ScIn2AlO6 [R3, rhombohedral]
functional: RPBE
calculated E_g (direct): 2.894 eV